Simulation summary

At the DFT (PBE) level, NbVO4 (#47) (no spin) shows an atomic volume of 11.0 Å^3/atom. According to DFT-LDA, NiCoGe2 (#26) (-1% uniaxial strain along [010]) has a unit-cell edge length a of 3.358 Å, a b lattice parameter of 5.736 Å, a c-axis length of 5.194 Å, a density of 8.726 g/cm³, a mean nearest-neighbour (NN) spacing of 2.288 Å and a distance from cobalt to the closest atom in its first coordination shell of 2.283 Å. At the DFT (PBEsol) level, Cu5Co (#164) shows a magnetization M of 0.26 μB per atom. According to DFT (PBEsol), cubic double perovskite GaSr2SbO6 has an atomic volume of 12.2 Å^3/atom.